First-principles data

| Compound | System | Method | Remark | Result |
|---|---|---|---|---|
| methyl-functionalized amorphous SiO₂ representing SiOCH (Si-CH₃ density 2.8 nm⁻², OH density 1.4 nm⁻²) after the surface reaction O-H* + MoOCl₄ → O-MoOCl₃* + HCl | reaction MoOCl3* + H2 → MoHOCl2* + HCl, cell footprint 1.45 nm², gas pressure set to 10 Pa | transition-state theory on HSE06-D3(BJ)//r²SCAN+rVV10 | not checked against measurements; one patch of a glass that a learned potential made; the reference surface relaxed to a lower form; the slab may have a lower form | Arrhenius activation energy of the reaction from the adsorbed state (250 °C) 1.17 eV; log10 of the rate constant of the reaction from the adsorbed state in s⁻¹ (250 °C) -1.4; log10 of the reverse rate constant in s⁻¹ (250 °C) 4.9; Arrhenius activation energy of desorption of the gaseous product (250 °C) 0.15 eV; log10 of the rate constant of desorption of the gaseous product in s⁻¹ (250 °C) 12.8; log10 of the reaction probability per collision (250 °C) -13.8 |
| NH₂/NH-terminated amorphous Si₃N₄ (4.3 NH₂/nm², 4.3 NH/nm²) | reaction [C4H10O3Si]H* + HfCp(NMe2)3 → [C4H10O3Si]Hf(C5H5)(NMe2)2* + HNMe2 (HfCp(NMe2)3 = (cyclopentadienyl)tris(dimethylamido)hafnium) at a full inhibitor layer of butyltrihydroxysilane (bound by Si(nBu)(OH)3 + NH2* → SiC4H11O3* + NH3; 3.4 per nm²), less one molecule per cell,, cell footprint 1.16 nm², gas pressure set to 10 Pa | transition-state theory on HSE06-D3(BJ)//r²SCAN+rVV10 | not checked against measurements; its edge-sharing tetrahedra may be unusually reactive; one patch of a glass that a learned potential made; the reference layer relaxed to a lower form; the slab has a lower form; with estimated vibrations | Arrhenius activation energy of the reaction from the adsorbed state (250 °C) 0.05 eV; log10 of the rate constant of the reaction from the adsorbed state in s⁻¹ (250 °C) 10.7; log10 of the reverse rate constant in s⁻¹ (250 °C) 8.2; log10 of the reaction probability per collision (250 °C) 0.0 |